Computed values

According to r2SCAN+rVV10, cubic Si(110) covered by cubic NbRuSb(110) has a work of separation of 2.64 J/m², a shortest distance across of 2.44 Å and an interface dipole of -1.15 eV.

According to r2SCAN with hybrid band edges, a HfO1.22N0.52/GaN gate stack (remark: a learned potential made the glass; this method failed a lab check: barrier for electrons) has an electron barrier of 0.974 eV.

According to r2SCAN+rVV10 with HSE06 band edges, R-3m RbErS2(0001) on F-43m GaAs(111)A, fit 2 (remark: 4f levels left out) has a valence offset (film less substrate) of 0.884 eV and a conduction offset (film less substrate) of 2.74 eV.

According to r2SCAN+rVV10, Fm-3m TaC(100) on C2/m As2Te3(001) has a shortest distance across of 2.68 Å and an interface dipole of -0.898 eV.

At the r2SCAN+rVV10 level, cubic CsBr(110) covered by α-Co2Si(001) shows a shortest distance across of 2.54 Å and an interface dipole of 2.03 eV.

According to r2SCAN+rVV10 with HSE06 band edges, cubic Co2MnSi(111) on top of α-GaGeTe(0001) (remark: this method failed a lab check: a barrier's change between two metals on one substrate) has an electron barrier of 0.223 eV and a hole barrier of 0.581 eV.

According to r2SCAN, the (510) face of Ti5N2 in #15 has a work function of 4.1 eV.

According to HSE06 with r2SCAN's spin-orbit shift, a GeBi2Te4/In2Se3-tet heterobilayer has a theoretical lower sheet's gap of 1.50 eV.

At the r2SCAN+rVV10 with HSE06 band edges level, cubic InSb(100)/trigonal Te(10-10) shows a valence offset (film less substrate) of 0.347 eV and a conduction offset (film less substrate) of 0.0243 eV.

At the r2SCAN+rVV10 level, monoclinic Cu2GeSe3(010) covered by hexagonal Ti2AlC(0001) (remark: this method failed a lab check: work of separation) shows a work of separation of 3.45 J/m².

At the a dielectric-dependent hybrid+SOC level, Na0.5Ag0.5TaO3/Sr0.5Ca0.5Sn0.25Ti0.75O3 on K0.5Ag0.5TaO3(001) shows a hole barrier from the first layer into the second of 0.428 eV, a theoretical first layer's gap of 3.62 eV and a theoretical second layer's gap of 3.94 eV.

At the r2SCAN+rVV10 with HSE06 band edges level, Fm-3m CeO2(111) on Fm-3m CaF2(111) shows a valence offset (film less substrate) of 2.48 eV and a conduction offset (film less substrate) of -3.53 eV.

According to r2SCAN+rVV10 with HSE06 band edges, a Rh(001)/MgCO3(10−14) stack has an electron barrier of 2.95 eV.

At the r2SCAN+rVV10 with HSE06 band edges level, tetragonal Cs2HgO2(001)/hexagonal MoSe2(0001) shows a valence offset (film less substrate) of 0.368 eV and a conduction offset (film less substrate) of 2.37 eV.

At the r2SCAN+rVV10 level, a Cu(111)/NbC(001) stack shows a work of separation of 2.43 J/m², a work of adhesion (at most twice the metal's surface energy) of 2.43 J/m², a contact angle of 71.8 degrees and a spacing of 2.23 Å.

At the r2SCAN+rVV10 level, a CF/BiITe heterobilayer shows a binding energy of 11.1 meV/Å² and a spacing of 3.23 Å.

At the r2SCAN with hybrid band edges level, a Si0.8La0.2O1.9/4H-SiC gate stack (remark: a learned potential made the glass) shows a hole barrier of 2.59 eV.

At the r2SCAN+rVV10 level, P-3m1 BaMg2P2(10-11) on I-42d AgGaSe2(110) shows a work of separation of 0.603 J/m², a shortest distance across of 2.36 Å and an interface dipole of -1.86 eV.

At the r2SCAN+rVV10 level, an Os(0001)/CaWO4(112) stack shows a spacing of 1.92 Å.

At the r2SCAN level, the (201) face of YNi4Si in #65 (no spin) shows a work function of 4.2 eV.

According to r2SCAN+rVV10, R-3m PtCoO2(01-12) on I-42d AgGaTe2(101) (remark: this method failed a lab check: work of separation) has a work of separation of 0.983 J/m².

According to r2SCAN+rVV10, NaCl-type NdS(100) covered by cubic Sr3SnO(100) has a work of separation of 0.890 J/m², a shortest distance across of 3.09 Å and a contact potential of 0.987 eV.

At the HSE06+SOC level, Al0.0625Ga0.9375N/In0.1875Al0.5Ga0.3125N (substrate: GaN(0001)) (remark: this method failed a lab check: barrier for holes) shows a hole barrier from the first layer into the second of 0.0754 eV.

According to r2SCAN+rVV10 with HSE06 band edges, P42/nmc ZrO2(001) on P-1 Ca2V2O7(101) has a valence offset (film less substrate) of 0.477 eV and a conduction offset (film less substrate) of 1.66 eV.